DFT results

C on O's site next to Ti on In's site in bixbyite In2O3 (Ia-3) (charge +2, spin 1/2, on the In site with 6 O at a mean 2.19 Å, about C1 symmetry, nucleus: In with 5 O at 2.09 to 2.18 Å, 3.5 Å from the atom with the most spin) was studied in PBEsol on HSE06 geometries (remark: the isotropic part lacks core polarization), where its A_iso(¹¹⁵In) equals 24.5 MHz and its axial hyperfine parameter b for indium-115 (with A∥ = a + 2b) equals 3.39 MHz.